First-principles data

[DFT (PBEsol)] ScPdCu (I4mm, tetragonal): enthalpy of formation = -0.57 eV/atom
[r²SCAN+D3(BJ)] tantalum carbide (P-62m, hexagonal): enthalpy of formation = -0.23 eV/atom [measured: TaC (Fm-3m): formation enthalpy -35 kcal/mol (298 K)]
[PBEsol+SOC] Sn2GeSi7 (R3m) (remark: doubtful: it includes the strain energy of another functional's geometry): enthalpy of formation = 0.11 eV/atom
[AM05] Cs₂ZrSe₃ (Cmcm, orthorhombic): enthalpy of formation = -1.54 eV/atom
[HSE06 hybrid DFT] gallium monoxide (P6₃mc, hexagonal) (remark: doubtful: it includes the strain energy of another functional's geometry): enthalpy of formation = -0.95 eV/atom
[DFT (PBEsol)] cubic double perovskite Ba₂ScTaO₆: enthalpy of formation = -3.30 eV/atom
[vdW-DF3-opt1] K₂Zn₂PAs (P-6m2, hexagonal): enthalpy of formation = -0.49 eV/atom
[PBEsol+D3(BJ)] RbLiCaTe₂ (I-4m2, tetragonal) (remark: doubtful: it includes the strain energy of another functional's geometry): enthalpy of formation = -1.15 eV/atom
[DFT (PBEsol)] Y₂Ni₂Te (P-6m2, hexagonal): enthalpy of formation = -0.80 eV/atom
[r²SCAN+D3(BJ)] SrZn₂O₃ (Immm, orthorhombic) (remark: doubtful: it includes the strain energy of another functional's geometry): enthalpy of formation = -2.13 eV/atom
[HSE06 hybrid DFT] NbCoSi (P4/nmm, tetragonal): enthalpy of formation = -0.59 eV/atom
[r²SCAN+D3(BJ)+SOC] TaNb₂Se₆H₃ (Cm, monoclinic): enthalpy of formation = -0.87 eV/atom
[HSE06 hybrid DFT] Ti2WC2Si (P3m1): enthalpy of formation = -0.60 eV/atom
[HSE06 hybrid DFT] CaAuAl (P4/nmm, tetragonal): enthalpy of formation = -0.66 eV/atom
[r²SCAN+D4] MgCd₄Se₄S (P1, triclinic) (remark: doubtful: it includes the strain energy of another functional's geometry): enthalpy of formation = -0.91 eV/atom
[DFT (PBEsol)] Cs₂CaS₂ (Ibam, orthorhombic): enthalpy of formation = -1.48 eV/atom
[r²SCAN+SOC] CaSr4 (R-3m): enthalpy of formation = 0.02 eV/atom
[mBEEF] Pb₃CdTe₄ (P4/mmm, tetragonal): enthalpy of formation = -0.38 eV/atom
[PET-MAD-S 1.6 (machine-learned potential)] KMgAsCl₆ (P312, trigonal): enthalpy of formation = -1.58 eV/atom
[r²SCAN+rVV10] Hf₃V₂In (Cmmm, orthorhombic): enthalpy of formation = -0.10 eV/atom
[DFT (PBEsol)] KLiMgSe₂ (I-4m2, tetragonal): enthalpy of formation = -1.26 eV/atom
[HSE06 hybrid DFT] ZnGePSb (Cc, monoclinic): enthalpy of formation = -0.14 eV/atom
[DFT (PBEsol)] Ga₃AlP₂Sb₂ (Cmm2, orthorhombic): enthalpy of formation = -0.21 eV/atom
[DFT (PBEsol)] FeB-type zirconium monogermanide: enthalpy of formation = -0.91 eV/atom